Formula & Symmetry & Method & Result \\
\hline
Y2ScMg3 & P4/mmm & DFT (r2SCAN) & mean Y Bader volume 23.5 Å^3; mean Sc Bader volume 19.3 Å^3; mean Mg Bader volume 30.4 Å^3 \\
Cs₂ScV₃F₁₂ & R3̄m & DFT (r2SCAN) & T_Curie 79 K; mean-field transition temperature T_MF 208 K; Curie–Weiss temperature 208 K; width of the magnon spectrum 61 meV; micromagnetic exchange constant 0.23 pJ/m \\
Ag2Ta2O7 & Fd-3m & DFT (r2SCAN) & L* (CIELAB colour) 36; CIE 1976 a* coordinate 1; CIELAB b* -9; chroma in the CIE L*a*b* colour space 9 \\
Ba₂(H₂PO₃)₂(C₂O₄) & C2/c & r²SCAN+rVV10 & modulus of rigidity 21.2 GPa; modulus of elasticity in tension 56.1 GPa; Poisson ratio (ν) 0.32; ρ_calc 3.57 g/cm3; bulk modulus −V(∂P/∂V) 51.4 GPa; universal elastic anisotropy index 0.68 \\